When amorphous Ta2O5 with OH (rearranged, 1.6 HCl adsorbed per nm²) (periodic surface cell, 1.27 nm² in area) is calculated with r2SCAN+rVV10 (remark: from a provisional projection; one patch of a glass that a learned potential made; the starting surface has a lower form), the initial mean ICOHP of intact O–Ta backbonds, surface O later bonded to 1 added H is -6.59 eV and the mean ICOHP of the intact O–Ta back bonds after modification, for surface O bonded to 1 added H is -4.23 eV.